{"formula": "scheelite-type HfGeO4", "xc": "r²SCAN", "mass per unit volume [g/cm3]": 8.44, "E_compound − E_competing phases [meV/atom]": -18, "cohesive energy [eV per atom]": 6.43}
{"formula": "LiRuGa2", "sg": "Fm-3m", "xc": "r²SCAN", "mass per unit volume [g/cm3]": 7.61, "E_compound − E_competing phases [meV/atom]": 12, "cohesive energy [eV per atom]": 3.74, "D(EF) [per eV per atom]": 0.39}
{"formula": "K2PdTe", "sg": "P63/mmc", "xc": "PBE", "mass per unit volume [g/cm3]": 4.17, "E_compound − E_competing phases [meV/atom]": 222, "cohesive energy [eV per atom]": 2.52, "D(EF) [per eV per atom]": 0.04}
{"formula": "SrRhH7", "sg": "C2", "xc": "LDA", "mass per unit volume [g/cm3]": 4.15}
{"formula": "BaNi2O2", "sg": "I41/amd", "xc": "r²SCAN", "mass per unit volume [g/cm3]": 5.92, "E_compound − E_competing phases [meV/atom]": 262, "cohesive energy [eV per atom]": 4.79, "D(EF) [per eV per atom]": 0.24}
{"formula": "Li2MoO4", "sg": "R-3", "xc": "r²SCAN", "mass per unit volume [g/cm3]": 3.07, "E_compound − E_competing phases [meV/atom]": -61, "cohesive energy [eV per atom]": 5.20, "lab value": "density 3.03 g/cm³ (single crystal)"}
{"formula": "SrCaCdPb", "sg": "F-43m", "xc": "r²SCAN", "mass per unit volume [g/cm3]": 5.95, "cohesive energy [eV per atom]": 2.52, "D(EF) [per eV per atom]": 0.12}
{"formula": "LaF3", "sg": "P63/mmc", "xc": "r²SCAN+rVV10", "mass per unit volume [g/cm3]": 5.99, "E_compound − E_competing phases [meV/atom]": 19, "cohesive energy [eV per atom]": 6.26, "lab value": "LaF3 (P-3c1): density 5.94 g/cm³ (given as specific gravity), cohesive energy 6.13 eV per atom (heats of formation)"}
{"formula": "Fe3O4", "sg": "Cmc21", "xc": "r²SCAN+U", "mass per unit volume [g/cm3]": 5.55, "E_compound − E_competing phases [meV/atom]": 96, "lab value": "Fe3O4 (spinel, Fd-3m): density 5.24 g/cm³ (X-ray density)"}
{"formula": "AgCa2F7", "sg": "P-1", "xc": "r²SCAN", "mass per unit volume [g/cm3]": 3.80, "E_compound − E_competing phases [meV/atom]": 58, "cohesive energy [eV per atom]": 4.29}
{"formula": "CrPt4CuZn4", "sg": "P4mm", "xc": "PBE", "mass per unit volume [g/cm3]": 13.44, "E_compound − E_competing phases [meV/atom]": 55, "cohesive energy [eV per atom]": 3.82, "D(EF) [per eV per atom]": 0.33}
{"formula": "EuAu3", "sg": "Cmcm", "xc": "r²SCAN", "mass per unit volume [g/cm3]": 14.02, "E_compound − E_competing phases [meV/atom]": -28, "cohesive energy [eV per atom]": 3.79, "D(EF) [per eV per atom]": 0.47}
{"formula": "Heusler LaCu2In", "xc": "r²SCAN", "mass per unit volume [g/cm3]": 7.86, "E_compound − E_competing phases [meV/atom]": 66, "cohesive energy [eV per atom]": 3.82, "D(EF) [per eV per atom]": 0.35}
{"formula": "ThCu2As2", "sg": "P-3m1", "xc": "r²SCAN", "mass per unit volume [g/cm3]": 8.54, "E_compound − E_competing phases [meV/atom]": 18, "cohesive energy [eV per atom]": 4.64}
{"formula": "YMgB8", "sg": "Pmc21", "xc": "r²SCAN", "mass per unit volume [g/cm3]": 3.34, "E_compound − E_competing phases [meV/atom]": 62, "cohesive energy [eV per atom]": 5.89, "D(EF) [per eV per atom]": 0.12}
{"formula": "Sc2CF2", "sg": "R-3m", "xc": "r²SCAN+rVV10", "mass per unit volume [g/cm3]": 3.58, "cohesive energy [eV per atom]": 6.29}
{"formula": "Na2Au", "sg": "I4/mcm", "xc": "r²SCAN", "mass per unit volume [g/cm3]": 5.39, "cohesive energy [eV per atom]": 2.14, "D(EF) [per eV per atom]": 0.29}
{"formula": "Li4ScSbO6", "sg": "C2", "xc": "r²SCAN", "mass per unit volume [g/cm3]": 4.13, "E_compound − E_competing phases [meV/atom]": 8, "cohesive energy [eV per atom]": 4.92}
{"formula": "Na3Mn4O8", "sg": "C2/m", "xc": "PBE", "mass per unit volume [g/cm3]": 4.14, "E_compound − E_competing phases [meV/atom]": 52, "cohesive energy [eV per atom]": 4.60}
{"formula": "MnBeSi", "sg": "P4/nmm", "xc": "r²SCAN+rVV10", "mass per unit volume [g/cm3]": 4.60, "E_compound − E_competing phases [meV/atom]": 176, "cohesive energy [eV per atom]": 4.18, "D(EF) [per eV per atom]": 0.22}
{"formula": "KAg3Se2", "sg": "C2/m", "xc": "r²SCAN", "mass per unit volume [g/cm3]": 5.96, "E_compound − E_competing phases [meV/atom]": -8, "cohesive energy [eV per atom]": 2.93}
{"formula": "TiOCl", "sg": "Pmmn", "xc": "r²SCAN+rVV10", "mass per unit volume [g/cm3]": 3.26, "E_compound − E_competing phases [meV/atom]": 6, "cohesive energy [eV per atom]": 5.70, "lab value": "density 3.14 g/cm³ (FeOCl type, 293 K, pycnometry)"}
{"formula": "CsRbTa2O6", "sg": "C2/m", "xc": "r²SCAN", "mass per unit volume [g/cm3]": 6.54, "E_compound − E_competing phases [meV/atom]": -7, "cohesive energy [eV per atom]": 6.29}
{"formula": "Mg2NiGe", "sg": "P63/mmc", "xc": "r²SCAN", "mass per unit volume [g/cm3]": 4.43, "cohesive energy [eV per atom]": 3.12, "D(EF) [per eV per atom]": 0.367}
{"formula": "Na2NiMnO4", "sg": "P2/c", "xc": "r²SCAN+U", "mass per unit volume [g/cm3]": 4.61, "E_compound − E_competing phases [meV/atom]": -35}
{"formula": "Ta3Re", "sg": "Fm-3m", "xc": "r²SCAN", "mass per unit volume [g/cm3]": 17.91, "E_compound − E_competing phases [meV/atom]": 56, "cohesive energy [eV per atom]": 8.10, "D(EF) [per eV per atom]": 0.74}
{"formula": "Sc7Ni6Sb7", "sg": "R3", "xc": "PBE", "mass per unit volume [g/cm3]": 6.36, "E_compound − E_competing phases [meV/atom]": 14, "cohesive energy [eV per atom]": 4.70, "D(EF) [per eV per atom]": 0.06}
{"formula": "KCdAs", "sg": "P-6m2", "xc": "r²SCAN", "mass per unit volume [g/cm3]": 4.12, "E_compound − E_competing phases [meV/atom]": 37, "cohesive energy [eV per atom]": 2.12}
{"formula": "Cu(AsF6)F", "sg": "Imma", "xc": "r²SCAN", "mass per unit volume [g/cm3]": 3.58, "cohesive energy [eV per atom]": 3.56}
{"formula": "SrLaCuO4", "sg": "I4mm", "xc": "PBE", "mass per unit volume [g/cm3]": 6.25, "E_compound − E_competing phases [meV/atom]": 35, "cohesive energy [eV per atom]": 5.34, "D(EF) [per eV per atom]": 0.03}
{"formula": "BaPdPb6", "sg": "I4/m", "xc": "r²SCAN", "mass per unit volume [g/cm3]": 9.59, "E_compound − E_competing phases [meV/atom]": 67, "cohesive energy [eV per atom]": 3.17, "D(EF) [per eV per atom]": 0.38}
{"formula": "Ti2FeIr", "sg": "Fm-3m", "xc": "r²SCAN", "mass per unit volume [g/cm3]": 10.03, "cohesive energy [eV per atom]": 5.96, "D(EF) [per eV per atom]": 0.476}